First-principles data

Crystal & Symmetry & Method & Remark & Density of states within about 0.2 eV of the Fermi level [states/eV per atom] & Spin polarisation near the Fermi level [%] \\
\hline
EuPd₂Si₂ (europium palladium silicide) & I4/mmm, No. 139 & PBEsol & doubtful & 1.159 & 47.93 \\